DFT results

- perovskite SrTiO3:La,Al (3 La_Sr + 3 Al_Ti per 8 f.u.), single stress-free SQS cell, P1: r2SCAN+rVV10 (remark: not checked against measurements) mean distance between aluminum and its coordinating neighbours 1.919 Å, d_min of Al bonds 1.900 Å, ECN of Al 6, maximum atomic displacement of Al relative to its ideal position 0.02 Å, maximum atomic displacement of O relative to its ideal position 0.35 Å
- the 180° domain wall on (10-10) in wurtzite Al0.917Y0.083N, the zigzag inversion boundary IDB*, one random arrangement of 216 sites: r2SCAN+rVV10 avg. Al bond length, mid-domain 1.901 Å, avg. Y bond length, mid-domain 2.184 Å, average bond length of Al at the domain wall 1.896 Å, average bond length of Y at the domain wall 2.248 Å